low-cristobalite SiO2(101) (single-silanol coverage: 4.9 nm⁻²), band of the Si-O stretch of OH bonded to Si (mixed with the motion of the slab's own bonds; the higher in wavenumber of 2 such; one mode per cell) at the reacting site after the step O-Ru(C5H5)* + H2O → O-Ru(OH)* + CpH (earlier: RuCp2 binds at O-H and loses Cp as CpH), 1.6 nm² cell by r2SCAN+rVV10 (remark: the product may have lower forms) -> mean bond distance of the stretching bonds 1.593 Å, k∥ (Cartesian, interatomic, along the bond) 31.9 eV/Å², contribution of the assigned motion to the band 69 %